Calculations on the reaction SiHCl3(g) → SiHCl2* + Cl* (dissociative adsorption) at two top atoms that surface each other across a trough (bare Si and bare Si) on hydrogen-passivated silicon (110) surface outside the reaction site (in-plane supercell area 1.25 nm²) with transition-state theory on rev-vdW-DF2//r2SCAN+rVV10 (remark: r2SCAN+rVV10 missed its lab check on barriers) yield a log10 of the rate coefficient in s⁻¹ for crossing the barrier out of the adsorbed state at 800 °C of 11.3.
Calculations on an In atom (bonded to 5 O at 2.02 to 2.26 Å) in amorphous indium-gallium oxide (2:1 In:Ga) (quenched structure 1, no defects) with HSE06 on r2SCAN geometries (remark: such values missed their lab check, which had only other elements; a learned potential made the glass) yield a ¹¹⁵In NMR quadrupolar coupling parameter C_Q of 126 MHz.